Within DD-PBE0 on HSE06 geometries, the Ti_B defect in c-boron nitride (charge -1, spin 1, about Td symmetry, nucleus: Ti with 4 N at 1.89 Å, part of the defect and with the most spin) (remark: transition-metal guests' couplings missed their lab check; the orbital term is left out, and may be large) is found to have an A_dip(⁴⁷Ti) (A∥ = A_iso + 2A_dip) of 0.00 MHz.